Calculated properties

r²SCAN on HSE06 geometries gives a nearest-neighbor Al_{Ge}–V_{O} pair in α-quartz GeO₂ [P3₁21] (0 charge state, S = 1/2, symmetry close to C1) a sum of Al atomic spin populations of 0.00 electrons, a sum of Ge atomic spin populations of 0.63 electrons and a sum of O atomic spin populations of 0.37 electrons.
PBEsol on HSE06 geometries predicts that a nearest-neighbor F_{O}–Mg_{Al} pair in corundum (Al₂O₃) (-1 charge state, S = 1/2, symmetry close to C1) (remark: this charge is never the stable one) has a sum of Al atomic spin populations of 0.43 electrons, a sum of F atomic spin populations of 0.14 electrons, a sum of Mg atomic spin populations of 0.05 electrons and a sum of O atomic spin populations of 0.38 electrons.
hybrid DFT (HSE06) predicts that a Be_{Al} center in wurtzite AlN [P6₃mc] (S = 1/2 center, net charge 0, symmetry ~C3v) has a sum of Al atomic spin populations of 0.01 electrons, a sum of Be atomic spin populations of 0.01 electrons and a sum of N atomic spin populations of 0.99 electrons.